DFT results

compound; system; method; remark; calculated strain-induced band-gap shift (dopant lattice strain only) [eV]
GaAs (F-43m) with Cd on 3.12% of the Ga sites (6.9×10²⁰ cm⁻³); periodic array of neutral dopants, at the undoped r2SCAN lattice; r²SCAN; not checked against measurements; -0.051
GaAs (F-43m) with N on 3.12% of the As sites (6.9×10²⁰ cm⁻³); periodic array of neutral dopants, at the undoped r2SCAN lattice; r²SCAN; not checked against measurements; 0.155
0.781 at.% Sb-substituted Ge (Fd-3m, impurity density 3.4×10²⁰ cm⁻³); neutral dopants on a regular lattice, r2SCAN cell of the dopant-free crystal; r²SCAN; "not checked against measurements; rough, as the carriers share unlike valleys"; -0.023
1.56 at.% Pb-substituted Si (Fd-3m, impurity density 7.7×10²⁰ cm⁻³); neutral dopants on a regular lattice, r2SCAN cell of the dopant-free crystal; r²SCAN; not checked against measurements; 0.019
c-Si (Fd-3m) containing 1.5×10²¹ Te atoms per cm³ on lattice sites (3.12 at.%); neutral dopants on a regular lattice, r2SCAN cell of the dopant-free crystal; r²SCAN; not checked against measurements; 0.027
0.463 at.% Sn-substituted Ge (Fd-3m, impurity density 2.0×10²⁰ cm⁻³); neutral dopants on a regular lattice, r2SCAN cell of the dopant-free crystal; r²SCAN; not checked against measurements; -0.007
1.56 at.% Al-substituted Ge (Fd-3m, impurity density 6.8×10²⁰ cm⁻³); neutral dopants on a regular lattice, r2SCAN cell of the dopant-free crystal; r²SCAN; not checked against measurements; -0.005
c-Si (Fd-3m) containing 1.5×10²¹ In atoms per cm³ on lattice sites (3.12 at.%); neutral dopants on a regular lattice, r2SCAN cell of the dopant-free crystal; r²SCAN; not checked against measurements; 0.030
GaAs (space group F-43m) doped with Al to 1.4×10²¹ cm⁻³ (6.25% substitution of Ga); neutral dopants on a regular lattice, r2SCAN cell of the dopant-free crystal; r²SCAN; not checked against measurements; -0.003
0.463 at.% As-substituted Si (Fd-3m, impurity density 2.3×10²⁰ cm⁻³); neutral dopants on a regular lattice, r2SCAN cell of the dopant-free crystal; r²SCAN; not checked against measurements; 0.000
0.781 at.% C-substituted Si (Fd-3m, impurity density 3.9×10²⁰ cm⁻³); neutral dopants on a regular lattice, r2SCAN cell of the dopant-free crystal; r²SCAN; not checked against measurements; -0.016
F-43m GaAs host with selenium incorporated at 3.12% of the arsenic lattice positions (6.9×10²⁰ cm⁻³); neutral dopants on a regular lattice, r2SCAN cell of the dopant-free crystal; r²SCAN; "not checked against measurements; rough, as the carriers share unlike valleys"; -0.060